r2SCAN+D3(BJ)-ATM predicts that CuIn4AlS8 (copper indium aluminum sulfide) [P-42m] has a formation energy of -0.9 eV/atom. r2SCAN gives LiCd2InTe4 (lithium cadmium indium telluride) [I-42m] a formation energy of -0.7 eV/atom. HSE06 predicts that Sn2AsTe [R-3m] (remark: doubtful: it includes the strain energy of another functional's geometry) has a formation energy of -0.1 eV/atom. HSE06 predicts that MoO3 (molybdenum oxide) [P-42_1m] has a formation energy of -1.9 eV/atom. Experimentally, MoO3 (orthorhombic MoO3 type, Pnma) has a formation enthalpy of -180.3 kcal/mol, or -1.955 eV/atom (298 K). LDA predicts that the Ta-W-Ni compound TaW3Ni2 [Fmm2] (remark: doubtful: it includes the strain energy of another functional's geometry) has a formation energy of 0.0 eV/atom. r2SCAN-L predicts that GaPSSe3 [P1] has a formation energy of -0.4 eV/atom. HSE06 predicts that AlB3N3As [Pm] (remark: doubtful: it includes the strain energy of another functional's geometry) has a formation energy of -0.6 eV/atom. WC gives BaCdSn [P63/mmc] a formation energy of -0.6 eV/atom. SCAN predicts that LiAgTe (lithium silver telluride) [Cmme] has a formation energy of -0.5 eV/atom. PBEsol predicts that CdMn2TiO6 (cadmium manganese titanium oxide) [R3] has a formation energy of -2.0 eV/atom. SOGGA11 predicts that Sc3AuO6 (scandium gold oxide) [P-1] (remark: doubtful: it includes the strain energy of another functional's geometry) has a formation energy of -2.2 eV/atom. HSE06 predicts that Sc2MnS2Se2 [P1] has a formation energy of -1.6 eV/atom. PBEsol predicts that Na2InGaTe4 (sodium indium gallium telluride) [I-42m] has a formation energy of -0.5 eV/atom. WC gives Pb2SeTe [P4/nmm] a formation energy of -0.4 eV/atom. SevenNet-l3i5 (machine-learned potential) gives the Hf-Ru-Cu compound Hf2RuCu [Fm-3m] a formation energy of -0.4 eV/atom. PBEsol predicts that CdO (cadmium oxide) [Pm-3m] has a formation energy of -0.7 eV/atom. In experiments on CdO (monteponite, Fm-3m), the formation enthalpy is -258.2 kJ/mol.